Formula; Space group; System; Method; Remark; Result
Au4TeSe5; I4/m; on the lattice of Ag4TeSe5; PBEsol; -; density of states N(E) averaged over approximately E_F ± 0.2 eV 0.429 states/eV per atom
KCsS; P42/mmc; -; r²SCAN; -; direction-averaged hole mass m_h (harmonic mean) 2.034 m0
VSb2; I4/mcm; under biaxial strain of -3% in the (110) plane; HISS; without LO-TO splitting; highest Γ-point phonon frequency 306 cm⁻¹
Hg3SSe2; P3m1; -2.4% strain along [11-20], no Poisson relaxation; Stillinger-Weber (force field); without LO-TO splitting; highest Γ-point phonon frequency 346 cm⁻¹
Si7C; Pmm2; -; HSE06; without LO-TO splitting; highest Γ-point phonon frequency 722 cm⁻¹
Sn3GaAu4Mg4; P-43m; -; r²SCAN; -; "crystallographic density D_x 8.380 g/cm3; average nearest-neighbor distance 2.740 angstrom; unit-cell parameter a 6.381 angstrom; ⟨d_NN⟩ (Sn site, 4-fold coordination) 2.787 angstrom"
HgCdS2; P-4m2; under 8 GPa pressure; LDA (VWN); -; calculated E_g 0.16 eV
TaLi3Se4; P-43m; -; HSE06; -; calculated E_g 3.56 eV
Pt7CoGe2; Cm; -; r²SCAN; -; ⟨d_NN⟩ (Co site, 11-fold coordination) 2.763 angstrom
Al2Mo3W3; P-4m2; -; PET-OMat-S (machine-learned potential); -; "G_VRH 53.57 GPa; Young's modulus (Voigt–Reuss–Hill average) 148.9 GPa; C11 333.7 GPa; C12 144.2 GPa; C13 195.7 GPa; C33 283.2 GPa"
Hf2La2O7; C2/m; -; r²SCAN; -; electron effective mass 0.52 m0
LaIBr2; Cmc21; +1% uniaxial strain along [100]; HSE06+D3(BJ); -; average volume per atom 32.7 Å³/atom
MoNbSi4C6; Pmm2; -; LDA; -; calculated E_g 0.00 eV
Pd2CaAsP3; Imm2; -; PET-MAD-S 1.6 (machine-learned potential); -; E_f -0.55 eV atom⁻¹
In3Al2P3As2; R3m; -; r2SCAN-L; -; E_f -0.44 eV atom⁻¹
Hf3Sb; Pm-3n; keeping the Ti3Sb lattice; PBEsol; -; density of states N(E) averaged over approximately E_F ± 0.2 eV 1.008 states/eV per atom
CaSb2O6; C2/m; -; optPBE-vdW; -; E_f -1.95 eV atom⁻¹
pyrite-type ZnO2; -; under biaxial strain of +3% in the (001) plane; r²SCAN; -; "elastic strain energy 12.63 meV/atom; average in-plane stress (tensile positive) 6.496 GPa"
In2RuMg6; P-62m; -; r²SCAN; -; "crystallographic density D_x 4.216 g/cm3; average nearest-neighbor distance 2.815 angstrom; unit-cell parameter a 8.121 angstrom; lattice parameter c 3.286 angstrom; ⟨d_NN⟩ (Ru site, 11-fold coordination) 2.829 angstrom"
Ag4Ti3Zr; P4mm; -; PBEsol; -; "lowest optical phonon frequency at Γ (imaginary shown as negative) 52.12 cm⁻¹; 300 K lattice-scattering resistivity in the basal plane 17.73 μΩ cm; 300 K lattice-scattering resistivity along c 22.86 μΩ cm; electronic MFP λ_e (T = 300 K) 7.800 nm"
LaAcK2O4; P2/m; -; HSE06; doubtful: it includes the strain energy of another functional's geometry; E_f -2.69 eV atom⁻¹
AlInAsSb; Pmm2; -; vdW-DF-C09; -; average volume per atom 28.8 Å³/atom
Al2Cu4NbTi; Pmm2; -; HSE06; doubtful: it includes the strain energy of another functional's geometry; E_f -0.11 eV atom⁻¹
RhNiMg4; Cmmm; -; HSE06; without LO-TO splitting; highest Γ-point phonon frequency 314 cm⁻¹
NaCu2; Fd-3m; -; MS-PBEl; -; average volume per atom 15.4 Å³/atom
CuAu2Pt3; P-3m1; -; r²SCAN; -; "crystallographic density D_x 18.69 g/cm3; average nearest-neighbor distance 2.700 angstrom; unit-cell parameter a 2.787 angstrom; lattice parameter c 13.77 angstrom; ⟨d_NN⟩ (Au site, 12-fold coordination) 2.844 angstrom"
Ag2Ba2IBr5; Cm; -; r²SCAN; -; electron effective mass 0.35 m0
BiRh4Zr4Sb3; P-43m; -; r²SCAN; -; E_f -1.06 eV atom⁻¹
CuZnBa2; P4/mmm; -; rev-vdW-DF2; doubtful: it includes the strain energy of another functional's geometry; E_f -0.09 eV atom⁻¹
Cu3Ni; Pm-3m; keeping the NiPt3 lattice; HSE06; doubtful; "density of states N(E) averaged over approximately E_F ± 0.2 eV 0.200 states/eV per atom; DOS spin polarization near E_F 34.15 %"
InMnAgSe3; P1; -; r²SCAN; -; net magnetization 0.00 μ_B/atom
NiCoTe2O2; P4mm; under biaxial strain of +1.2% in the (001) plane; PBEsol+SOC; -; "density of states N(E) averaged over approximately E_F ± 0.2 eV 0.693 states/eV per atom; maximum site-projected spin moment 0.469 Bohr magnetons; maximum on-site orbital magnetic moment (absolute value) 0.072 Bohr magnetons"